According to PBEsol, the (111) facet of RhIn2 in Fm-3m (thickness t = 14.5 Å) has an E_vac − E_F of 4.09 eV. According to SCAN+rVV10, neutral antisite Zr on the Ba sublattice (site 2 of 2) in Ba3Zr2TaO9 in P-3m1 (supercell of 30 atoms) has an average DOS within approximately ±0.4 eV of the Fermi level of 0.259 states/eV per atom. At the HISS level, the (010) facet of Rb2Cd2OSe2 in C2/m (thickness t = 6.4 Å) shows a calculated smallest direct gap of 2.780 eV. At the HSE06 level, a substitutional Sb impurity at the Nb site (site 1 of 2) in Nb3CN2 in R32 (sublattice concentration 1/24) shows an average DOS within approximately ±0.4 eV of the Fermi level of 0.280 states/eV per atom. At the HSE06 level, the (11-20) facet of Ag3Al in P-6m2 (thickness t = 8.7 Å) shows a calculated energy band gap of 0.00 eV. At the LDA level, the (100) facet of cadmium metagermanate perovskite (thickness t = 10.6 Å) shows a calculated smallest direct gap of 1.103 eV. According to HISS, the (110) facet of NbMnIrAl in F-43m (thickness t = 8.6 Å) (remark: doubtful: it includes the strain energy of another functional's geometry) has a surface energy per unit area of 1.68 J m⁻². At the HSE06 level, LaSn in P2_1/m shows a θ_D^el of 244.7 K. According to PBEsol, a neutral Sb vacancy defect in RaCdSbF in P4/nmm (32-atom host supercell, chemical potentials taken from the elemental phases) (remark: doubtful) has a defect formation enthalpy ΔH_f of 1.42 eV. At the PBEsol+DMFT level, the (100) facet of Hf4Fe in I4/m (thickness t = 7.7 Å) shows a highest long-lived on-site d-electron moment in the paramagnetic (PM) phase of 0.281 μ_B, an instantaneous d-shell moment (maximum over sites) of 1.734 μ_B and a quasiparticle mass renormalisation of 1.122. According to SCAN+rVV10, a substitutional Pb impurity at the Sr site in distorted perovskite strontium hafnium sulfide (sublattice concentration 1/8) (remark: doubtful: it includes the strain energy of another functional's geometry) has a ΔE_sub of 4.10 eV. At the LDA level, the (001) surface of Sr5Se4Te in I4/m (12.6 Å film) shows an electron affinity of 2.76 eV. According to AM05, the (11-20) facet of Cd3HgS2Te2 in P3m1 (thickness t = 6.5 Å) (remark: doubtful: it includes the strain energy of another functional's geometry) has a surface energy per unit area of 0.20 J m⁻². According to r2SCAN+D3(BJ), Nb2Te in P4/nmm has an average DOS within approximately ±0.4 eV of the Fermi level of 0.623 states/eV per atom. At the r2SCAN+SOC level, KLiHgF6 in P312 (remark: doubtful: the average over energy may be far from the value at the Fermi level itself, and can even change the other way) shows an average DOS within approximately ±0.4 eV of the Fermi level of 0.611 states/eV per atom. At the PBEsol level, the (010) surface of RuNiCu in Imm2 (7.2 Å film) shows an average nearest-neighbor distance ⟨d_NN⟩ of 2.478 angstrom, an extent of the slab's atomic coordinates along the surface normal of 5.430 angstrom and a shortest interatomic contact of 2.442 angstrom. According to r2SCAN, a substitutional Zr impurity at the Hf site in Hf2Fe3Al in P6_3/mmc (sublattice concentration 1/12) has an average DOS within approximately ±0.4 eV of the Fermi level of 0.609 states/eV per atom, a spin polarisation in the vicinity of the Fermi level of -11.97 %, a net spin magnetic moment per cell of 24.26 μ_B and a largest on-site spin moment of 2.122 μ_B. At the r2SCAN level, a neutral H vacancy defect in LiF2H in R-3m (32-atom host supercell, chemical potentials taken from the elemental phases) shows a defect formation enthalpy ΔH_f of 3.97 eV. According to PBEsol, Co3Ni2Si5 in P4/mmm (remark: without LO-TO splitting) has a top zone-centre optical mode of 400 cm^-1. According to PBEsol, Au substituting for Pd (next to 3 Ir and 9 Pd) in Ir2Pd3 in R-3m (1 in 21) has an average DOS within approximately ±0.4 eV of the Fermi level of 1.225 states/eV per atom. According to LDA, neutral antisite Sr on the In sublattice in SrMgIn2Al in I-4m2 (supercell of 25 atoms) has an average DOS within approximately ±0.4 eV of the Fermi level of 0.369 states/eV per atom. According to BEEF-vdW, a substitutional Mg impurity at the Bi site (next to 3 S and 3 Te) in Bi3Sb3S4Te5 in P1 (sublattice concentration 1/6) (remark: doubtful: it includes the strain energy of another functional's geometry) has a ΔE_sub of -1.19 eV. At the PBEsol level, Mg5Pt6Al in Immm (remark: without LO-TO splitting) shows a top zone-centre optical mode of 349 cm^-1. According to PBEsol, a substitutional Ru impurity at the Co site in LaCoC2 in Amm2 (sublattice concentration 1/8) has a ΔE_sub of 0.73 eV. According to PET-OMat-S (machine-learned potential), Ni2Cu2Al3 in R3m has a B_0 of 122 GPa. According to HSE06, ZrMnZnCu3 in R3m has an average DOS within approximately ±0.4 eV of the Fermi level of 0.303 states/eV per atom, a spin polarisation in the vicinity of the Fermi level of -55.96 % and a largest on-site spin moment of 4.397 μ_B. At the r2SCAN level, the (010) facet of CrIrNi in P2_1/m (thickness t = 4.2 Å) shows an average nearest-neighbor distance ⟨d_NN⟩ of 2.396 angstrom, an extent of the slab's atomic coordinates along the surface normal of 2.030 angstrom and a shortest interatomic contact of 2.283 angstrom. At the r2SCAN level, CaPt2 in P6_3/mmc shows an atomic volume of 18.7 Å3/atom. According to HSE06, the (001) facet of Pt2Pd4In in C2/m (thickness t = 12.5 Å) has an average DOS within approximately ±0.2 eV of the Fermi level of 0.573 states/eV per atom. At the rVV10 level, PtTiNb2S8 in P3m1 shows an average DOS within approximately ±0.4 eV of the Fermi level of 0.418 states/eV per atom. According to HSE06, a substitutional Sb impurity at the Ge site in Zr4RhGe in I422 (sublattice concentration 1/4) has a ΔE_sub of 0.30 eV. According to HSE06, a neutral O interstitial in cupric sulfate (CuSO4) in P-42c (supercell of 24 atoms) has a net spin magnetic moment per cell of 4 μ_B and a largest on-site spin moment of 0.777 μ_B.